According to HSE06, Ag4Mg5Tl (P4/mmm) has a calculated band gap of 0.0 eV.